Simulation summary

| Formula | System | Functional | Remark | Result |
|---|---|---|---|---|
| Mo(C6H6)_ads → Mo_ads + C6H6_ads step on the Si-terminated Mo5Si3(110) surface | - | RPBE//rev-vdW-DF2 | this method puts whole depositions too far uphill | reaction energy (each species adsorbed separately) 2.66 eV |
| reaction Ir(EtCp)(cod)* + O* → Ir(cyclo[CCH2CH2CHCHCH2CH2CH])(EtCp)* + OH* on Ir(100) | cod: 1,5-cyclooctadiene | optB88-vdW//rev-vdW-DF2 | this method puts whole depositions too far uphill; an adsorbate's ring lies on the surface, and has nearly left its metal | reaction energy (each species adsorbed separately) -3.29 eV |
| the reaction CH2CHO* → CH2CO* + H* on Pt(111) | - | optB88-vdW//rev-vdW-DF2 | not checked against measurements | reaction energy (each species adsorbed separately) -0.58 eV |
| surface reaction CHCHCHCHCH_ads → CHCHCCHCH_ads + H_ads on CoSi2(110), Co/Si termination | - | rev-vdW-DF2 | not checked against measurements | reaction energy (each species adsorbed separately) -0.68 eV |
| elementary step CH3CH2OH* ⟶ CH2CH2OH* + H* on a Ru(0001) surface precovered with trimethylenemethane, C(CH2)3, at 2.9 nm⁻² | 1.02 nm² cell, tmm: trimethylenemethane | r2SCAN+rVV10//rev-vdW-DF2 | not checked against measurements | reaction energy (each species adsorbed separately) 0.12 eV |
| surface Al–CH3CH(CH2)CH3 bond scission, Al(CH3CH(CH2)CH3)3Cl* → Al(CH3CH(CH2)CH3)2Cl* + CH3CH(CH2)CH3*, on the Al-terminated (110) surface of D023 ZrAl3 | - | optB88-vdW//rev-vdW-DF2 | this method puts whole depositions too far uphill | reaction energy (each species adsorbed separately) -0.39 eV |
| glassy Zr2Al2O7 | reaction Zr-O + HCl → Zr-Cl + H-O of one molecule with one Zr-O bond, one representative site: d(Zr–O) = 2.32 Å, attacked Zr neighbors 8 O, leaving O neighbors 2 Al + 2 Zr, ∠Zr–O–X = 95°, 97°, 107° from this bond | r2SCAN+rVV10 | this method missed its lab check on reaction energies; a learned potential made the glass; other bonds change too; the search is unsure in glasses with a metal; the molecule falls apart with no barrier; the attacked bond doesn't fully break | reaction energy (from the free gas and the empty glass, negative if favourable) 1.89 eV |
| hydrogen-covered In0.25Ga0.75N(0001) | reaction H* + H* → H2(g) (recombinative desorption) at two neighbouring top atoms (Ga-H and Ga-H), H-covered to 0.75 monolayer, 1.11 nm² periodic surface cell | HSE06-D3(BJ)//r2SCAN+rVV10 | not checked against measurements; one random arrangement of the alloy | reaction energy (to the separated products) 2.45 eV; reaction energy (to the adsorbed products, before desorption) 2.22 eV; desorption energy of the gaseous product 0.22 eV |
| reaction Ti(NH2)Cp2* → Ti(NH2)(Cp)* + (Cp)* on N/Ti-terminated TiN(100) | - | optB88-vdW//rev-vdW-DF2 | this method puts whole depositions too far uphill | reaction energy (each species adsorbed separately) -0.04 eV |
| Ge(110), with one H on each top Ge atom | etch step (*Ge)(*GeH)GeBr2 → the surface without it + GeBr2(g) (GeBr2 leaving; once the site has reacted with 1 HBr), 1.36 nm² cell | RPBE//r2SCAN+rVV10 | not checked against measurements | reaction energy (to the adsorbed products, before desorption) -0.77 eV |
| amorphous SiO2 with 4.1 OH per nm² | reaction O-H* + O-P(NMe2)2* → (O)2P(NMe2)* + HNMe2 (later ligand exchange; following O-H* + P(NMe2)3 → O-P(NMe2)2* + HNMe2; the grafted P is bonded to one O of the surface), 1.45 nm² cell | rev-vdW-DF2//r2SCAN+rVV10 | not checked against measurements; one patch of a glass that a learned potential made | reaction energy (to the separated products) 0.44 eV; reaction energy (to the adsorbed products, before desorption) -0.43 eV; desorption energy of the gaseous product 0.88 eV |
| *Al(C2H5)F2 → *AlF2 + *C2H5 on the Al-terminated (10-11) facet of Ni2Al3 | - | RPBE//rev-vdW-DF2 | this method puts whole depositions too far uphill | reaction energy (each species adsorbed separately) 0.32 eV |
| amorphous SiOCN with 11% H (modelled as Si40O40N18C10H14) | reaction Si-N + H2S → Si-SH + H-N of one molecule with one Si-N bond, at one 1.74 Å bond picked as typical, with the attacked Si bonded to 2 O and 2 N, and the leaving N to 3 Si at angles of 107° and 124° to the bond | PBE0-D3(BJ) on r2SCAN+rVV10 geometries | the same calculation in r2SCAN+rVV10 missed its lab check on reaction energies; the glass is a bond-switching model | reaction energy (from the free gas and the empty glass, negative if favourable) 1.62 eV |
| hydroxylated α-Al2O3(1-102) (4.1 nm⁻² terminal OH, 4.1 nm⁻² bridging OH) | etch step *Al + *OH + HF(g) → *Al-F + H2O(g) (HF turning OH into H2O), 1.22 nm² surface cell | HSE06-D3(BJ)//r2SCAN+rVV10 | not checked against measurements | reaction energy (from the separated reactants to the separated products) -0.22 eV; reaction energy (from the separated reactants to the separated products, at the best site found) -0.52 eV; reaction energy (from the separated reactants to the adsorbed products, before desorption) -1.96 eV |
| the reaction AlH2(N(CH3)3)* → AlH(N(CH3)3)* + H* on Al-terminated NiAl(100) | - | rev-vdW-DF2 | this method puts whole depositions too far uphill | reaction energy (each species adsorbed separately) -0.18 eV |
| hydroxylated ZnO (wurtzite) (0001), 5.6 bridging OH/nm^2 | reaction OH* + H2S → SH* + H2O (surface group's replacement), 1.08 nm² surface cell | r2SCAN+rVV10 | not checked against measurements; the polar slab has an unscreened field; the product isn't quite the equation's | reaction energy (from the separated reactants to the adsorbed products, before desorption) -1.78 eV |
| SiH3N(CH3)2* → N(CH3)2* + SiH3* step on a mixed Ru/Si-terminated CsCl-type RuSi(110) slab carrying 14.4 extra Si atoms per nm² | surface cell area 0.97 nm² | rev-vdW-DF2 | not checked against measurements; the surface itself rearranges | reaction energy (each species adsorbed separately) -0.33 eV |
| the reaction Al(iPr-amd)* → Al* + iPr-amd* on Al/Cu-terminated η2-CuAl(001) (axes b < c < a) | iPr-amd: N,N'-diisopropylacetamidinate | rev-vdW-DF2 | this method puts whole depositions too far uphill | reaction energy (each species adsorbed separately) -0.44 eV |
| surface reaction Hf(NH3)F_ads → Hf(NH2)F_ads + H_ads on HfN(100), Hf/N termination | - | RPBE//rev-vdW-DF2 | this method puts whole depositions too far uphill | reaction energy (each species adsorbed separately) -1.66 eV |
| GaN(0001) with three NH2 and one NH3 per four top-layer Ga atoms, one on each | etch step *Ga + *NH2 + HF(g) + HF(g) → *Ga-F + HF(g) + NH3(g) (HF turning NH2 into NH3, with a second HF as the proton's relay), 1.05 nm² surface cell | RPBE//r2SCAN+rVV10 | not checked against measurements; the polar slab has an unscreened field | reaction energy (from the separated reactants to the separated products) -1.54 eV; reaction energy (from the separated reactants to the separated products, at the best site found) -1.54 eV; reaction energy (from the separated reactants to the adsorbed products, before desorption) 0.66 eV |
| reaction Ru(C6H6)(chd)* → Ru(cyclo[CH2CHCHCHCHCH])(C6H6)* + H* on Al/Ru-terminated RuAl(110) | chd: 1,3-cyclohexadiene | optB88-vdW//rev-vdW-DF2 | this method puts whole depositions too far uphill; an adsorbate's ring lies on the surface, and has nearly left its metal | reaction energy (each species adsorbed separately) -1.71 eV |
| Re(0001) with 1.0 O per nm² on its terrace | etch step *Re + *O → ReO(g) (the Re is an adatom, and takes O from the terrace), 1.05 nm² cell | RPBE//r2SCAN+rVV10 | not checked against measurements; the open-shell product is less sure | reaction energy (to the separated products) 6.03 eV; desorption energy of the gaseous product 5.17 eV; desorption energy of the gaseous product (from its lowest adsorbed form found) 5.63 eV |
| the reaction Ta((CH3)3CN)(HN(CH3)2)(N(CH3)2)(NH)* → Ta((CH3)3CN)(N(CH3)2)(NH)* + HN(CH3)2* on N-terminated ε-TaN(10-11) | - | rev-vdW-DF2 | this method puts whole depositions too far uphill | reaction energy (each species adsorbed separately) -1.12 eV |
| α-AlF3(01-12) at its fivefold site | ligand transfer F* + BCl3 → Cl* + BFCl2, which hands Cl to a top Al atom (originally bonded to 5 F; already with 1 Cl in place of as many F), 1.92 nm² cell | rev-vdW-DF2//r2SCAN+rVV10 | not checked against measurements; other bonds change too; the ligand ends on another atom | reaction energy (from the separated reactants to the separated products) -0.21 eV |